Computed values

formula & case & functional & remark & core-level Re 4f binding-energy shift (relative to Re on W's site at charge +1) [eV] \\
\hline
2H-WSe2 & W-site Re (Re_W), 2H polytype, at the measured lattice, charge -1, atom: Re with 6 Se at 2.46 to 2.55 Å and 2 W at 3.01 to 3.02 Å, part of the defect & PBEsol ΔSCF on r2SCAN geometries & such values missed their lab check, which had only other elements; the frozen core may make Re's shifts too large & -1.35 \\